Task: estimate the DFT-PBEsol result for hexagonal tungsten disilicide (+1% (101̄0) biaxial strain).
Answer: energy difference ΔE with respect to the unstrained lattice 4.348 meV/atom and half-trace of the in-plane stress tensor (compression negative) 5.151 GPa

Q: What does r2SCAN+D3(BJ) give for TeSe₂ (R3̄m, #166) (+2% (0001) biaxial strain)?
A: The energy difference ΔE with respect to the unstrained lattice is 6.087 meV/atom and the half-trace of the in-plane stress tensor (compression negative) is 1.710 GPa.

Task: estimate the DFT (r2SCAN) result for B₂PAs (I4̄2d, #122) (+1.6% (100) biaxial strain).
Answer: energy difference ΔE with respect to the unstrained lattice 7.002 meV/atom and half-trace of the in-plane stress tensor (compression negative) 5.530 GPa

Q: What does DFT-PBEsol give for w-boron nitride (P6₃mc, #186) (under uniaxial strain of +2.4% in the [11̄00] direction)?
A: The energy difference ΔE with respect to the unstrained lattice is 9.302 meV/atom and the applied uniaxial stress (σ > 0 for tension) is 20.97 GPa.

Q: What does rVV10 give for Sb₂SSeTe (P2₁/m, #11) ((010) biaxial strain, ε_∥ = +3%, ε_⊥ = 0)?
A: The energy difference ΔE with respect to the unstrained lattice is 8.501 meV/atom and the half-trace of the in-plane stress tensor (compression negative) is 1.290 GPa.

Q: What does DFT (r2SCAN) give for TiSi₄TaC₆ (P3m1, #156) (-1.2% (101̄0) biaxial strain)?
A: The energy difference ΔE with respect to the unstrained lattice is 4.829 meV/atom and the half-trace of the in-plane stress tensor (compression negative) is -5.786 GPa.

Task: estimate the DFT-PBEsol result for cubic dicalcium stannide (Fm3̄m, #225) (under uniaxial strain of -2% in the [001] direction).
Answer: energy difference ΔE with respect to the unstrained lattice 2.733 meV/atom and applied uniaxial stress (σ > 0 for tension) -1.226 GPa

Q: What does DFT-PBEsol give for NaYSeTe (I212121) (-1.6% biaxial strain in the (001) plane) (remark: doubtful: it relaxed to a cell whose proportions differ from the given one's by over 8%)?
A: The energy difference ΔE with respect to the unstrained lattice is 3.588 meV/atom and the half-trace of the in-plane stress tensor (compression negative) is -1.067 GPa.

Q: What does r2SCAN+D3(BJ) give for GaIn₃Se₃S (R3m, #160) (+1.5% shear, axes [11̄00] and [0001])?
A: The energy difference ΔE with respect to the unstrained lattice is 0.166 meV/atom and the shear stress is 0.124 GPa.

Task: estimate the DFT-PBEsol result for ordered In₀.₂Al₀.₈P (R3m, #160) (+1% (0001) biaxial strain).
Answer: energy difference ΔE with respect to the unstrained lattice 2.257 meV/atom and half-trace of the in-plane stress tensor (compression negative) 1.698 GPa

Task: estimate the PET-OMat-S (machine-learned potential) result for In7P2As2Sb3 (R3m) (-2.4% uniaxial strain along [0001]).
Answer: energy difference ΔE with respect to the unstrained lattice 4.378 meV/atom and applied uniaxial stress (σ > 0 for tension) -1.825 GPa

Task: estimate the DFT (LDA) result for K₄RbCsTe₂H₂ (I4/mmm, #139) (under uniaxial strain of -3% in the [110] direction).
Answer: energy difference ΔE with respect to the unstrained lattice 3.002 meV/atom and applied uniaxial stress (σ > 0 for tension) -1.059 GPa

Q: What does PET-OMat-S (machine-learned potential) give for TaNb2Mo5 (I4/mmm) (-0.5% biaxial strain in the (001) plane)?
A: The energy difference ΔE with respect to the unstrained lattice is 1.039 meV/atom and the half-trace of the in-plane stress tensor (compression negative) is -2.019 GPa.

Q: What does DFT (LDA) give for CsRbSn2O3 (R-3m) (-1.6% biaxial strain in the (10-10) plane)?
A: The energy difference ΔE with respect to the unstrained lattice is 2.533 meV/atom and the half-trace of the in-plane stress tensor (compression negative) is -1.114 GPa.

Task: estimate the CHGNet 0.3.0 (machine-learned potential) result for GaLiSeS (I2₁2₁2₁, #24) (+0.75% (001) biaxial strain).
Answer: energy difference ΔE with respect to the unstrained lattice 0.150 meV/atom and half-trace of the in-plane stress tensor (compression negative) 0.150 GPa

Q: What does DFT (LDA) give for BiN₂F₅ (Immm, #71) (+2.4% shear, axes [010] and [100]) (remark: doubtful: it relaxed to a cell whose proportions differ from the given one's by over 8%)?
A: The energy difference ΔE with respect to the unstrained lattice is 0.037 meV/atom and the shear stress is 0.201 GPa.

Q: What does DFT (LDA) give for GaAl₃P₂Bi₂ (R3m, #160) (+1.5% (0001) biaxial strain)?
A: The energy difference ΔE with respect to the unstrained lattice is 4.615 meV/atom and the half-trace of the in-plane stress tensor (compression negative) is 1.911 GPa.

Task: estimate the DFT (r2SCAN) result for InAl3P2Sb2 (R3m) (+1.5% biaxial strain in the (0001) plane).
Answer: energy difference ΔE with respect to the unstrained lattice 4.989 meV/atom and half-trace of the in-plane stress tensor (compression negative) 1.994 GPa

Q: What does DFT-PBEsol give for Zn₃Cd₃SeTe₅ (P3m1, #156) ([0001] axis strained by +3%, remaining dimensions unchanged)?
A: The energy difference ΔE with respect to the unstrained lattice is 7.256 meV/atom and the applied uniaxial stress (σ > 0 for tension) is 2.530 GPa.

Task: estimate the DFT-PBEsol result for bismuth sulfide (R3̄c, #167) (under uniaxial strain of +1.6% in the [0001] direction).
Answer: energy difference ΔE with respect to the unstrained lattice 0.579 meV/atom and applied uniaxial stress (σ > 0 for tension) 0.437 GPa

Task: estimate the DFT-PBEsol result for Ga2Al4PNAs4 (Cm) (+1.5% shear strain between [001] and [010]).
Answer: energy difference ΔE with respect to the unstrained lattice 0.700 meV/atom and shear stress 0.752 GPa

Task: estimate the CHGNet 0.3.0 (machine-learned potential) result for Cu₃BaO₄ (Cmmm, #65) (under uniaxial strain of +4.5% in the [001] direction).
Answer: energy difference ΔE with respect to the unstrained lattice 3.561 meV/atom and applied uniaxial stress (σ > 0 for tension) 1.718 GPa

Q: What does MACE-MPA-0 (machine-learned potential) give for NbTiLa₂Ge₂ (P4̄m2, #115) (-1% (001) biaxial strain)?
A: The energy difference ΔE with respect to the unstrained lattice is 1.763 meV/atom and the half-trace of the in-plane stress tensor (compression negative) is -1.237 GPa.

Task: estimate the DFT (r2SCAN) result for Sr2GeO4 (Ama2) (-2% biaxial strain in the (010) plane).
Answer: energy difference ΔE with respect to the unstrained lattice 3.966 meV/atom and half-trace of the in-plane stress tensor (compression negative) -2.042 GPa